DFT results

TiAl3 (001)/Mg2V2O7 (001) stack; r²SCAN+rVV10 with HSE06 band edges (remark: this method failed a lab check: a barrier's change between two metals on one substrate); barrier height ΦBn 0.47 eV; barrier height ΦBp 3.76 eV
ZrW2 on AlAs(001); r²SCAN with HSE06 band edges (remark: this method failed its lab check); barrier height ΦBn 0.74 eV; barrier height ΦBp 1.25 eV
V (111)/InSe (0001) [P-6m2] stack; r²SCAN+rVV10 with HSE06 band edges (remark: this method failed a lab check: a barrier's change between two metals on one substrate); barrier height ΦBn 0.65 eV; barrier height ΦBp 0.45 eV
film of Ga (010) on ZnF2 (100); r²SCAN+rVV10 with HSE06 band edges; barrier height ΦBn 0.83 eV
single-layer HfS2 in contact with Ga (010); r²SCAN+rVV10 with HSE06 band edges (remark: this method failed a lab check: a barrier's change between two contacts, against spectra); barrier height ΦBn 0.32 eV; barrier height ΦBp 1.733 eV
film of Zn (0001) on SrMoO4 (112); r²SCAN+rVV10 with HSE06 band edges; barrier height ΦBn 1.09 eV
V2B3 (010)/Mg2Si (110) stack; r²SCAN+rVV10 with HSE06 band edges (remark: this method failed a lab check: a barrier's change between two metals on one substrate); barrier height ΦBn 0.06 eV; barrier height ΦBp 0.48 eV
Sm/AlGaSb2 (001); r²SCAN with HSE06 band edges (remark: this method failed a lab check: a barrier's change between two contacts on one III–V crystal; this method failed a lab check: a barrier's change between two nitrides or other such compounds on Si or Ge; 4f levels left out); barrier height ΦBn 0.13 eV; barrier height ΦBp 0.72 eV
Ti5Si3/CdS (000-1); r²SCAN with HSE06 band edges (remark: this method failed a lab check: a barrier's change between two contacts on one III–V crystal; this method failed a lab check: a barrier's change between two nitrides or other such compounds on Si or Ge); barrier height ΦBn 0.44 eV; barrier height ΦBp 1.73 eV
Pnma Co2Si(100) on Fd-3m C(100); r²SCAN+rVV10 with HSE06 band edges (remark: this method failed a lab check: a barrier's change between two metals on one substrate); barrier height ΦBn 4.40 eV; barrier height ΦBp 0.90 eV
Er/β-Ga2O3 (001); r²SCAN with HSE06 band edges (remark: this method failed its lab check; 4f levels left out); barrier height ΦBn -0.07 eV; barrier height ΦBp 4.25 eV
I41/amd WB(001) on P63/mmc BaAgSb(10-10); r²SCAN+rVV10 with HSE06 band edges (remark: this method failed a lab check: a barrier's change between two metals on one substrate); barrier height ΦBn 0.60 eV; barrier height ΦBp -0.25 eV
Fddd TiGe2(010) on P-3m1 MgAl2C2(0001); r²SCAN+rVV10 with HSE06 band edges (remark: this method failed a lab check: a barrier's change between two metals on one substrate); barrier height ΦBn 1.72 eV; barrier height ΦBp 0.81 eV
BeCo/4H-SiC (000-1); r²SCAN with HSE06 band edges (remark: this method failed its lab check); barrier height ΦBn 1.18 eV; barrier height ΦBp 1.96 eV
ScIn3/N-terminated diamond (100); r²SCAN with HSE06 band edges (remark: this method failed its lab check); barrier height ΦBn 3.36 eV; barrier height ΦBp 1.93 eV
Tl on β-Ga2O3(100); r²SCAN with HSE06 band edges (remark: this method failed its lab check); barrier height ΦBn 0.28 eV; barrier height ΦBp 3.91 eV
monolayer PdS2 on Tl(0001); r²SCAN+rVV10 with HSE06 band edges (remark: this method failed a lab check: a barrier's change between two contacts, against spectra); barrier height ΦBn 0.442 eV; barrier height ΦBp 1.795 eV
RuAl (110)/CuPN2 (110) stack; r²SCAN+rVV10 with HSE06 band edges (remark: this method failed a lab check: a barrier's change between two metals on one substrate); barrier height ΦBn 2.10 eV; barrier height ΦBp 1.19 eV
Pt dopant on the interfacial Ni site of the NiSi(101)/Si(111) contact, 1.95×10¹⁴ per cm²; r²SCAN (remark: an idealized interface; this method failed its lab check); ΦBn 0.35 eV; hole Schottky barrier height 0.43 eV
CaSn3/SiGe (100); r²SCAN with HSE06 band edges (remark: this method failed its lab check); barrier height ΦBn 0.58 eV; barrier height ΦBp 0.46 eV
Fm-3m Al(111) on P21/m PbTi3O7(001); r²SCAN+rVV10 with HSE06 band edges (remark: this method failed a lab check: a barrier's change between two metals on one substrate); barrier height ΦBn 0.90 eV; barrier height ΦBp 2.39 eV
Cu(111) on Sb2O3(100) (valentinite structure); r²SCAN+rVV10 with HSE06 band edges; barrier height ΦBn 1.20 eV
Au(001) on AlN(11−20) (wurtzite structure); r²SCAN+rVV10 with HSE06 band edges; barrier height ΦBn 3.23 eV
Sc3Si5/GaN (000-1); r²SCAN with HSE06 band edges (remark: this method failed its lab check); barrier height ΦBn -0.67 eV; barrier height ΦBp 3.82 eV
Pm-3n W(111) on P4/nmm LaOF(101); r²SCAN+rVV10 with HSE06 band edges (remark: this method failed a lab check: a barrier's change between two metals on one substrate); barrier height ΦBn 2.35 eV; barrier height ΦBp 4.05 eV
FePt (001)/BaO (100) stack; r²SCAN+rVV10 with HSE06 band edges (remark: this method failed a lab check: a barrier's change between two metals on one substrate); barrier height ΦBn 0.16 eV; barrier height ΦBp 3.07 eV
Ru(0001) on Sn-ended SrSnO3(010) (orthorhombic perovskite structure); r²SCAN+rVV10 with HSE06 band edges; barrier height ΦBn 0.85 eV
TiC (100)/Nd2O2Te (103) stack; r²SCAN+rVV10 with HSE06 band edges (remark: this method failed a lab check: a barrier's change between two metals on one substrate; 4f levels left out); barrier height ΦBn 1.70 eV; barrier height ΦBp 0.47 eV
Ta2Ni/Ge (111); r²SCAN with HSE06 band edges (remark: this method failed its lab check); barrier height ΦBn 0.59 eV; barrier height ΦBp 0.07 eV
film of CuZn (110) on YF3 (111); r²SCAN+rVV10 with HSE06 band edges; barrier height ΦBn 4.23 eV
Rh/AlAs (110); r²SCAN with HSE06 band edges (remark: this method failed a lab check: a barrier's change between two contacts on one III–V crystal; this method failed a lab check: a barrier's change between two nitrides or other such compounds on Si or Ge); barrier height ΦBn 0.92 eV; barrier height ΦBp 1.07 eV
Pm-3m MgPd(110) on P42/nmc ZrO2(100); r²SCAN+rVV10 with HSE06 band edges (remark: this method failed a lab check: a barrier's change between two metals on one substrate); barrier height ΦBn 1.53 eV; barrier height ΦBp 4.16 eV